According to PBE in a virtual crystal, strained W–4Re (glide component −1%, normal component +1%) (remark: counted from the easy core) has a hard-core energy E_hard of 131 meV per b.
At the PBE in a virtual crystal level, W–4Os at zero strain (remark: counted from the easy core) shows a hard-core energy E_hard of 121 meV per b.